Computed values

Q: What does r2SCAN+rVV10 give for the Cl2/GaN(10-10) adsorption system with a bare substrate (1.01 intact molecules per nm²) (remark: at best metastable, as a reacted form is lower in r2SCAN+rVV10)?
A: The shortest bond from adsorbate Cl to surface Ga is 2.34 angstrom and the largest Δr(Cl–Cl) upon adsorption is 0.218 angstrom.

Task: estimate the r2SCAN+rVV10 result for InCl3-adsorbed slab of hydroxylated β-Ga2O3(010) with 5.8 terminal OH and 5.8 bridging OH per nm² (0.73 intact molecules per nm²).
Answer: shortest bond from adsorbate Cl to surface Ga 2.61 angstrom, shortest bond from adsorbate In to surface O 2.20 angstrom, minimum H-bond length, surface O-H···Cl (H···acceptor distance) 2.35 angstrom and largest Δd(In-Cl) on adsorption 0.250 angstrom